Computed values

Calculations on Al3PAsSb (Imm2, orthorhombic) (same cell size and shape as Ga3PAsSb) with r2SCAN meta-GGA yield a compression modulus of 76 GPa.